Calculated properties

## Al5Cu4Ni (C2/m, No. 12), (2 0 -1) surface, without spin polarization
r²SCAN results
work function: 4.46 eV

## V2MnAg2BaO8 (P-3, No. 147)
HSE06+D3 results
remark: the magnetic order is undecided
net moment: 0.36 μB/atom

## Rh2RbSb2 (I4/mmm, No. 139)
r²SCAN+rVV10, harmonic results
lowest optical phonon at Γ (negative if imaginary) by r2SCAN: 79 cm⁻¹
highest phonon at Γ without the LO shift by r2SCAN: 241 cm⁻¹
lowest phonon among the waves that double the cell (negative if imaginary) by r2SCAN: 32 cm⁻¹
most imaginary phonon (negative, or 0 if there is none) by r2SCAN: 0 cm⁻¹
top of the phonon spectrum by r2SCAN: 245 cm⁻¹
mean phonon frequency by r2SCAN: 138 cm⁻¹

## VCrC2 (P4/mmm), (110) surface
GGA-PBEsol results
surface energy: 1.33 J/m2

## Cu3IrMg2 (R-3m, No. 166), (02-21) surface
GGA-PBEsol results
surface energy: 1.64 J/m2

## Sn2Cu4Tb3Ge2 (Immm, No. 71), (0 1 1) surface
r²SCAN results
remark: on (011), C next to Tb, H to Ge and Tb
barrier to splitting gaseous CH4 in r2SCAN: 0.985 eV
barrier to splitting adsorbed CH4 in r2SCAN: 1.29 eV
transition-state energy for splitting CH4 in r2SCAN: 0.99 eV
energy of CH4's fragments side by side in r2SCAN: 0.61 eV

## Ca4GeN4 (P21/c), interstitial Cu
r²SCAN, against HSE06's band edges results
defect's donor level, below the conduction-band bottom: 0.31 eV
defect's acceptor level, above the valence-band top: 2.15 eV
defect's deepest level, from the nearer band edge: 0.31 eV

## KSi2P3 (C2/c, No. 15), B substituting for Si
the study of a defect (r²SCAN, against HSE06's band edges) results
defect's formation energy in mid-gap, under the growth that favours it: 1.33 eV